First-principles data

* molybdenum nitride Mo₅N₄ (Pnma, #62): r2SCAN net magnetic moment 0.00 μB/atom